When one Ne atom in bond-switching model of amorphous SiO2 at normal density (diffusion bottleneck of a single cell, in an Si7O7 ring, centered 2.39 Å from the closest atom of the guest-free glass, closest contact d(Ne–O) = 2.49 Å) is calculated with rev-vdW-DF2 on r²SCAN+rVV10 geometries (remark: the same calculation in r2SCAN+rVV10 missed its lab check on average over such films; the glass is a bond-switching model; the top is approximate, as no saddle converged), the barrier to permeation (highest point of the easiest path through the glass, relative to the free gas) is 0.26 eV and the barrier to diffusion (highest point of the easiest path through the glass, relative to the lowest site) is 0.35 eV.